Computed values

When Ca2Pd3PtAs4 [P-4m2] is calculated with r²SCAN, the number of 4d electrons per palladium atom in filled states is 9.2, the centroid of the occupied Pd 4d PDOS (E_F = 0) is -3.62 eV, the number of 5d electrons per platinum atom in filled states is 9.0, the centroid of the occupied Pt 5d PDOS (E_F = 0) is -3.52 eV, the number of 4s electrons per arsenic atom in filled states is 1.7 and the centroid of the occupied As 4s PDOS (E_F = 0) is -11.46 eV.
We ran r²SCAN on Si2Y2Zr [P4/mbm] and found that its V_zz(Si) is 2.57 ×10²¹ V/m² and its asymmetry parameter η of the Si EFG tensor is 0.44.
We ran r²SCAN on La2MgS3 [P-3m1] and found that its number of 5d electrons per lanthanum atom in filled states is 2.1, its number of 4f electrons per lanthanum atom in filled states is 0.2, its centroid of the occupied La 4f PDOS (E_F = 0) is -2.76 eV, its number of 3p electrons per sulfur atom in filled states is 4.8 and its centroid of the occupied S 3p PDOS (E_F = 0) is -4.61 eV.
We ran r²SCAN on Pd6In2As [P-62m] and found that its absorptive part ε_2 of the interband dielectric function averaged from 800 to 2500 nm is 24.
When NpO6PaRb2 [P4/mmm] is calculated with r²SCAN, the m_e* in the ab plane is 5.1 m_e.
We ran r²SCAN on CsCl-type Mg0.5Hg0.5 and found that its interband ε_2 at 3 eV is 8.1 and its interband ε_2 at 5 eV is 1.6.
When Ta4Ti5W2 [P-1] is calculated with r²SCAN, the stiffness coefficient c24 is -0.4 GPa, the stiffness coefficient c25 is -0.9 GPa, the stiffness coefficient c26 is -0.5 GPa, the stiffness coefficient c34 is 5.4 GPa, the stiffness coefficient c35 is 0.4 GPa and the stiffness coefficient c36 is 8.5 GPa.
When LaAl3H12 [R-3m] is calculated with r²SCAN, the number of 5d electrons per lanthanum atom in filled states is 1.9, the lanthanum 5d band centre (filled states only, valence band top at zero) is -2.68 eV, the number of 4f electrons per lanthanum atom in filled states is 0.3, the lanthanum 4f band centre (filled states only, valence band top at zero) is -0.98 eV, the number of 3p electrons per aluminum atom in filled states is 1.7 and the aluminum 3p band centre (filled states only, valence band top at zero) is -2.97 eV.